{"formula": "underdense amorphous InGaZnO4 of density 5.24 g/cm³", "case": "O atom (bonded to 2 In and 1 Ga; to 3 In without the defect; 3.65 Å from the defect) at interstitial H (charge -1; as a hydroxyl; nearest metals Zn at 2.5 Å, In at 2.5 Å, In at 2.6 Å, Zn at 2.6 Å and In at 3.6 Å)", "xc": "r²SCAN", "remark": "not checked against measurements; a learned potential made the glass; metals trap two of the electrons, and in HSE06 such forms are almost never as stable as charge +1; includes a lasting rearrangement of the glass; without the cell's charged background, about 0.2 eV higher per unit of positive charge; with the core hole its sign may differ", "initial-state O 1s binding-energy shift (relative to its element's mean in the defect-free film) [eV]": -0.07, "initial-state O 1s binding-energy shift (relative to the same atom without the defect) [eV]": 0.09}